First-principles data

DD-PBE0 on HSE06 geometries predicts that Co on the Al site (Co_Al) in wurtzite aluminium nitride (charge -1, spin 3/2, about C3v symmetry, nucleus: Al with 4 N at 1.84 to 1.91 Å, 3.11 Å from the atom with the most spin, mean of 6 alike) has an e²qQ/h of ²⁷Al of -4.67 MHz and a net unpaired spin inside the atomic Voronoi polyhedron of 0.006 electrons.
PBEsol on HSE06 geometries predicts that the complex formed by C on the O site and F on the O site (C_O–F_O) in sapphire (aluminium oxide) (charge 0, spin 1/2, about C1 symmetry, nucleus: Al with 5 O at 1.88 to 2.06 Å and 1 C at 1.90 Å, 1.9 Å from the atom with the most spin) has an e²qQ/h of ²⁷Al of -13.7 MHz and a net unpaired spin inside the atomic Voronoi polyhedron of 0.023 electrons.